PBEsol gives ordered Mg0.5Cd0.25Zn0.25Se0.25S0.75 (No. 6) a bulk modulus B_0 of 59 GPa.